formula  method  remark  energy per atom referenced to the R3m structure [meV per atom]
3C-SiC  DFT (PBE)  doubtful: it includes the strain energy of another functional's geometry  0.64